{"formula": "wurtzite CoO(0001) with 5.7 bridging OH per nm² (a model of cobalt's native oxide)", "case": "reaction O-[C6H11]* + MoO2Cl2 → O-MoOCl2(O[C6H11])* at a full inhibitor layer of 3-hexyne (bound by hexyne + H* → C6H11*; 2.8 per nm²), 1.40 nm² cell", "xc": "r2SCAN+rVV10", "remark": "an unconfirmed saddle; its electronic state is in doubt", "reacting C-O distance at the transition state (shorter of two) [Å]": 1.35, "reacting C-O distance at the transition state (longer of two) [Å]": 1.93, "reacting Mo-O distance at the transition state [Å]": 1.92}
{"formula": "clean Pt(111) surface", "case": "H2O adsorbed on a full inhibitor layer of bis(dimethylamino)dimethylsilane (bound by SiMe2(NMe2)2 → SiC6H17N2* + ½ H2; 1.2 per nm²), 1.67 nm² of surface per supercell", "xc": "transition-state theory on r2SCAN+rVV10", "remark": "this method missed its lab check on layers' densities and losses", "Arrhenius activation energy of molecular desorption (250 °C) [eV]": 0.46, "log10 of the prefactor of molecular desorption in s⁻¹ (250 °C)": 14.1, "log10 of the rate constant of molecular desorption in s⁻¹ (150 °C)": 8.6, "log10 of the rate constant of molecular desorption in s⁻¹ (250 °C)": 9.7, "log10 of the rate constant of molecular desorption in s⁻¹ (350 °C)": 10.4, "log10 of the rate constant of molecular desorption in s⁻¹ (450 °C)": 10.8}
{"formula": "Ru(0001), with a quarter layer of O in hcp hollows (2×2)", "case": "reaction [C6H6N]* + MoO2Cl2 → Cl* + [C6H6N]MoO2Cl* at a full inhibitor layer of aniline (bound by aniline → C6H6N* + ½ H2; 4.0 per nm²), 1.76 nm² cell, gas at 10 Pa", "xc": "transition-state theory on rev-vdW-DF2//r2SCAN+rVV10", "remark": "not checked against measurements; from a constrained structure, not a true saddle; with estimated vibrations", "log10 of the rate constant of the reaction from the adsorbed state in s⁻¹ (400 °C)": 1.3}
{"formula": "amorphous HfO2 with an OH density of 6.7 nm⁻², functionalized through Mo(cht)(CO)3 → Mo(cht)(CO)2* + CO, cht = cycloheptatriene", "case": "reaction Mo(cht)(CO)2* + H2 → Mo(cht)(CO)(H2)* + CO (with further changes of bonds), 1.19 nm² of surface per supercell", "xc": "r2SCAN+rVV10", "remark": "one patch of a glass that a learned potential made; other bonds change too; the precursor's own reaction is doubtful; the reference surface relaxed to a lower form; the surface rearranged as it relaxed", "length of the new Mo-H bond in the product [Å]": 1.78}